Computed values

| formula | space group | theory | polycrystalline transverse sound velocity [km/s] | Debye temperature from elastic wave velocities [K] |
|---|---|---|---|---|
| Ga2AlPAs2 | No. 119 | DFT-LDA | 3.258 | 387.9 |